Calculated properties

Formula & Symmetry & Case & Functional & Result \\
\hline
Mg2NiSi & P63/mmc & - & PBEsol+DMFT & largest local d moment surviving at long times in the paramagnet 0.034 μB; largest instantaneous d-shell magnetic moment 0.913 μB; quasiparticle mass enhancement 1.075 \\
orthorhombic Ba$_{3}$SrHf$_{4}$O$_{12}$ & Amm2 & biaxial ε$_{∥}$ = +3.6%, (001) plane & DFT-PBEsol & calculated minimum direct band gap 3.385 eV \\